- WMn (space group #166): PET-OMat-S (machine-learned potential) (remark: not the ground state) energy relative to the Cmmm structure 230.5 meV/atom
- AsTaO4 (space group #52): GGA-PBE energy relative to the Cmmm structure -171.1 meV/atom
- CoAg (space group R-3m): r²SCAN (remark: doubtful: it includes the strain energy of another functional's geometry) energy relative to the Cmmm structure -31.21 meV/atom
- B2 CoFe (space group #221): PBE+rVV10L (remark: doubtful: it includes the strain energy of another functional's geometry) energy relative to the Cmmm structure -86.01 meV/atom
- MoMn (space group Pm-3m): LAK (remark: doubtful: it includes the strain energy of another functional's geometry) energy relative to the Cmmm structure 226.2 meV/atom
- Mg3ZnO4 (space group #123): r²SCAN (remark: doubtful: it includes the strain energy of another functional's geometry) energy relative to the Cmmm structure 0.29 meV/atom
- Ta2O5 (space group I4/mmm): CHGNet 0.3.0+D3(BJ) (machine-learned potential) energy relative to the Cmmm structure 148.2 meV/atom